Calculated properties

[r²SCAN] rock salt BaS(110) surface (Fm-3m, cubic), 11.4 Å thick film: electron affinity = 1.87 eV; vs measured: BaS (cubic, Fm-3m): electron affinity 0.84 eV (800 K)
[PBEsol] TiTaNbC3 (Imm2, orthorhombic): density of states within about 0.2 eV of the Fermi level = 0.314 states/eV per atom
[r²SCAN] ZnCd2Hg3S3Te3 (Cm, monoclinic): lattice constant a = 7.568 Å, lattice constant b = 13.13 Å, lattice constant c = 7.511 Å
[LDA] ordered Mg0.5Cd0.5Cl2 (C2/m, monoclinic), two-dimensional structure, 2 ML: electron affinity = 4.36 eV
[optB88-vdW] Janus PtSSe, two-dimensional structure, 1L: cleavage energy = 0.50 J/m2
[PBE+D3] AgCuIn4 (I422, tetragonal) (remark: doubtful: it includes the strain energy of another functional's geometry): formation energy = -0.02 eV/atom
[PET-OMAD-S (machine-learned potential)] Cd2Sn2AsP3 (C2, monoclinic): volume = 25.7 Å³/atom
[PBEsol] InAl3 (Pmmm) (remark: doubtful: it includes the strain energy of another functional's geometry): formation energy = 0.11 eV/atom
[PBEsol] HfTi3N4 (Pmmm), neutral Hf vacancy, 32-atom cell, from the pure elements: formation energy = 3.86 eV
[MEAM (force field)] Ni2MnFe (P4/mmm, tetragonal) (remark: doubtful: it relaxed to a cell whose proportions differ from the given one's by over 8%): shear modulus (Hill average) = 66.50 GPa, Young's modulus (Hill average) = 176.4 GPa, elastic constant C11 = 307.1 GPa, elastic constant C12 = 80.38 GPa, elastic constant C13 = 116.9 GPa, elastic constant C33 = 283.8 GPa
[PBEsol] rock salt ZrN (Fm-3m, cubic), fluorine dopant on a nitrogen site (FN), 1 out of 16 (remark: doubtful: it includes the strain energy of another functional's geometry): substitution energy = 0.41 eV
[SCAN] B2O3 (R-3c), sheet, 1 layer (remark: doubtful: it includes the strain energy of another functional's geometry): formation energy = -2.55 eV/atom
[MS2] HfNbSe4, two-dimensional structure (remark: doubtful): density of states within about 0.4 eV of the Fermi level = 0.426 states/eV per atom
[PBEsol] Ti2CrN3(10-10) surface (P-3m1, trigonal), 7.7 Å thick film: mean distance to the nearest neighbour = 1.924 Å, distance between the film's outermost nuclei = 6.675 Å, shortest distance between two atoms = 1.766 Å
[PBEsol] CSi2(10-10) surface (P-3m1, trigonal), 11.1 Å thick film: surface energy = 1.29 J/m2
[PBE] ordered ZnS0.5Se0.5(11-20) surface (P3m1, trigonal), 7.9 Å thick film: mean distance to the nearest neighbour = 2.335 Å, distance between the film's outermost nuclei = 6.480 Å, shortest distance between two atoms = 2.269 Å
[PBEsol] ordered Hf0.5Ti0.5O2(100) surface (Pmn2_1, orthorhombic), 7.8 Å thick film: calculated smallest direct gap = 3.983 eV
[r2SCAN+D3(BJ)] ZrTa5C6 (P-3m1, trigonal), neutral carbon monovacancy (VC) (site 1 of 3), 48-site supercell, all Δμ = 0 relative to the elemental phases: formation energy = 0.94 eV
[PBE] Pt6CoNiGe4Si4 (Cm, monoclinic): density of states within about 0.4 eV of the Fermi level = 0.297 states/eV per atom, energy of mixing from Pt3NiGe2Si2 and Pt3CoGe2Si2 in the Pm structure = -1.338 meV/atom
[HSE06@PBE] Mg4Zn3O7 (Cm, monoclinic): calculated widest gap near the Fermi level = 4.427 eV, calculated gap between filled and empty levels = 4.427 eV
[r²SCAN] ordered Si0.5Ge0.5(11-20) surface (P3m1, trigonal), 6.0 Å film with H-terminated surfaces: electron affinity = 3.08 eV
[PBEsol] ZrTiO4, (100) film, about 10 Å thick, with Se for the outermost O: ionization energy = 6.92 eV
[SevenNet-l3i5+D3(BJ) (machine-learned potential)] ordered Mg0.5Zn0.5O (P3m1, trigonal), neutral oxygen monovacancy (VO) (site 8 of 8), 48-site supercell, all Δμ = 0 relative to the elemental phases: formation energy = 4.05 eV
[PBE] A15 Mo3Si, neutral molybdenum monovacancy (VMo), supercell size: 32 atoms: mean outward shift of the defect site's first shell of neighbours = -0.041 Å, largest shift of a host atom = 0.145 Å
[PBEsol+D3(BJ)] Hg2Mg3Zn3S4Se4 (P1) (remark: doubtful: it includes the strain energy of another functional's geometry): energy of mixing from HgZn3S2Se2 and HgMg3S2Se2 in the Cm structure = 6.908 meV/atom
[PBE] Au3AgIn (P3m1, trigonal), cadmium dopant on an indium site (CdIn), 1 out of 6: substitution energy = 0.16 eV
[PBE] FeCoB2 (P2_1/m, monoclinic): net magnetic moment = 0.27 μB/atom
[PBE] Cd3ZnTeSe3 (R3m, rhombohedral): volume = 29.7 Å³/atom
[optB88-vdW] SrScB4C4 (P4/m, tetragonal), niobium dopant on a scandium site (NbSc), 1 out of 4: density of states within about 0.4 eV of the Fermi level = 0.105 states/eV per atom
[PBEsol] TiTaGe2Si2 (F222) (remark: without LO-TO splitting): highest zone-center phonon frequency = 381 cm-1
[PBE] alpha-Pt2Si(100) surface, 7.9 Å thick film: work function = 5.17 eV; vs measured: Pt2Si (I4/mmm): work function 5.6 eV
[r2SCAN+D3(BJ)] Ga4Se3S (P3m1): lattice constant a = 3.711 Å, lattice constant c = 31.83 Å